Computed values

r²SCAN run on Np4Na3O12 (C2/c) finished: volume per atom = 14.9 Å3/atom
r²SCAN+rVV10 run on RbLiPuS3 (P21/m) finished: distance to the convex hull = 29 meV per atom, energy of cohesion = 4.26 eV atom⁻¹, theoretical density = 4.56 g/cc, formation enthalpy with spin-orbit coupling = -1.703 eV atom⁻¹
r²SCAN run on GaMoVC (P6_3mc) finished: CIELAB lightness L* = 74, colour parameter a* = -2, b* coordinate in CIELAB colour space = -4, C* (CIELAB color) = 4
r²SCAN run on CuPd2Fe (I4/mmm) finished: ΔHf = -0.17 eV atom⁻¹
r²SCAN+rVV10 run on C14H30N2O14 (P-1) finished: NN H–O separation = 0.97 Å, NN H–N separation = 1.04 Å, NN C–H separation = 1.08 Å, NN C–O separation = 1.23 Å
r²SCAN+U+rVV10 run on VPbKBr6 (P-31c) finished: Vzz(K) = -0.019 ×10²¹ V/m², K-site field-gradient asymmetry parameter = 0.00, K NQCC (absolute value) = 0.028 MHz, highest nuclear quadrupole resonance frequency of potassium = 0.014 MHz, Vzz(Pb) = 7.86 ×10²¹ V/m², Pb-site field-gradient asymmetry parameter = 0.00
r²SCAN+rVV10 run on C14H11EuN2O11 (P-1) finished: energy separation between the spin-up and spin-down valence band maxima = 0.12 eV, spin splitting between the conduction band edges = 2.21 eV
r²SCAN run on Pd2YbSiP (I4mm) finished: Bader partial charge averaged over Yb sites = 1.51 e, Bader partial charge averaged over Pd sites = -0.53 e, Bader partial charge averaged over Si sites = 0.71 e, Bader partial charge averaged over P sites = -1.16 e
r²SCAN run on Y2CTe (P63/mmc) finished: absorption cross section per particle volume (C_abs/V) for a small sphere immersed in water, 400 to 700 nm = 13 μm²/μm³, absorption cross section per particle volume (C_abs/V) for a small sphere immersed in water, 700 to 1350 nm = 3.4 μm²/μm³
r²SCAN shifted to the HSE06 gap run on rock-salt NaCl (Fm-3m) finished: long-wavelength refractive index = 1.58, high-frequency dielectric constant = 2.51, index of refraction at 589 nm = 1.60, reciprocal dispersive power = 49, direct absorption edge (α = 1 μm⁻¹) = 6.56 eV, theoretical energy difference ΔE (absorption onset minus band gap) = 0.01 eV [lab value: refractive index = 1.53 (visible light), electronic permittivity = 2.25 (NaCl structure, square of refractive index)]
r²SCAN run on Li6Ir2O7 (P-1) finished: valence-band separation Ev1 − Ev2 = 0.14 eV
r²SCAN run on Zr3ScO (Pm-3m) finished: absorption cross section per particle volume (C_abs/V) for a small sphere immersed in water, 400 to 700 nm = 14 μm²/μm³, absorption cross section per particle volume (C_abs/V) for a small sphere immersed in water, 700 to 1350 nm = 5.2 μm²/μm³
r²SCAN run on Mg2InAl (I4/mmm) finished: Bader partial charge averaged over Mg sites = 1.46 e, Bader partial charge averaged over In sites = -1.68 e, Bader partial charge averaged over Al sites = -1.25 e
r²SCAN+rVV10 run on In5I5Br (C2/m) finished: NN In–I separation = 3.21 Å, NN In–Br separation = 3.24 Å
r²SCAN run on ZnCu7Ni4 (P-1) finished: N(EF) = 0.59 per eV per atom
r²SCAN+U shifted to the HSE06 gap run on TiCoF6 (C2/m) finished: refractive index at 589 nm for light polarized at 20° to a = 1.61, 589 nm refractive index for polarization 14° off the c-axis = 1.62, nb(589 nm) = 1.63
r²SCAN run on RuNb3Ti2 (P6_3/mmc) finished: spectral width of the hyperbolic regime = 0.00 eV, average imaginary part of the interband relative permittivity (800–2500 nm) = 64
r²SCAN+rVV10 run on C2H3F2NO (P21/c) finished: Bader partial charge averaged over C sites = 1.39 e, Bader partial charge averaged over H sites = 0.39 e, Bader partial charge averaged over O sites = -1.25 e, Bader partial charge averaged over N sites = -1.33 e, Bader partial charge averaged over F sites = -0.68 e
r²SCAN+U+rVV10 run on Tl2CrBr4 (I4/mmm) finished: reflectivity for light of wavelength 450 nm = 15 %, reflectivity for light of wavelength 550 nm = 14 %, reflectivity for light of wavelength 633 nm = 13 %, reflectivity for light of wavelength 650 nm = 12 %
r²SCAN+rVV10 run on Cs4AcO4 (C2/m) finished: avg. Bader vol. (Cs) = 35.0 Å3, avg. Bader vol. (Ac) = 22.4 Å3, avg. Bader vol. (O) = 17.3 Å3
r²SCAN run on Sn2RhNi (Pnnm) finished: single-crystal elastic constant C11 = 228 GPa, single-crystal elastic constant C12 = 99.8 GPa, single-crystal elastic constant C13 = 97.8 GPa, single-crystal elastic constant C22 = 176 GPa, single-crystal elastic constant C23 = 128 GPa, single-crystal elastic constant C33 = 169 GPa
r²SCAN+rVV10 run on TlAgPuTe3 (Cmcm) finished: largest magnetic moment from the spin density integrated over an atomic sphere = 4.64 μB, energy of the lowest competing magnetic order relative to the lowest altermagnetic order = -13 meV per magnetic atom
r²SCAN run on Mn2AsP (Pmmn) finished: resistivity–mean free path product along the worst axis = 36.9 ×10⁻¹⁶ Ω m²
r²SCAN run on CoEuGe3 (I4mm) finished: europium 5d density of states at the Fermi energy per eV per europium atom = 0.21, europium 4f density of states at the Fermi energy per eV per europium atom = 0.90, cobalt 3d density of states at the Fermi energy per eV per cobalt atom = 0.68, germanium 4s density of states at the Fermi energy per eV per germanium atom = 0.044, germanium 4p density of states at the Fermi energy per eV per germanium atom = 0.19